Sr₄GeTeI₂ (P2/m, no. 10) was studied in r2SCAN, where its minimum first-shell coordination distance d_min of I equals 3.503 angstrom and its maximum first-shell I–neighbour separation r_max equals 3.774 angstrom.

PdAu₂In (P4/mmm, no. 123) was studied in PBEsol, where its resistivity ρ at 300 K equals 13 uOhm cm.

Within optPBE-vdW, Ni₂AuCu₃ (P4/mmm, no. 123) is found to have a stiffness matrix element C11 of 147.4 GPa, a stiffness matrix element C12 of 151.9 GPa, a stiffness matrix element C13 of 138.1 GPa, a stiffness matrix element C33 of 171.6 GPa and a stiffness matrix element C44 of 89.91 GPa.

AgBiF₄ (I4₁/amd, no. 141) ((001) plane strained biaxially by +1.6%) was studied in PBEsol+D3, where its computed minimum direct band gap equals 2.847 eV.

SrNiPtZn₂ (Cmcm, no. 63) was studied in HSE06 (remark: without LO-TO splitting), where its top zone-centre optical mode equals 208 cm⁻¹.

Ta₂GaC (R3̄m, no. 166) was studied in PBEsol, where its longitudinal sound speed in the polycrystalline material equals 4.777 km/s, its polycrystalline transverse sound velocity equals 2.397 km/s and its Θ_D (elastic) equals 330.8 K.

Pb₄GeSn₃ (Cmm2, no. 35) (ε = +3.6% along [001], all other strain components zero) was studied in PBEsol (remark: without LO-TO splitting), where its top zone-centre optical mode equals 178 cm⁻¹.

Within PBEsol+DMFT, CuMnSb (P4/nmm, no. 129) is found to have a highest long-lived on-site d-electron moment in the paramagnetic (PM) phase of 2.587 μB and a largest instantaneous d-shell magnetic moment of 3.001 μB.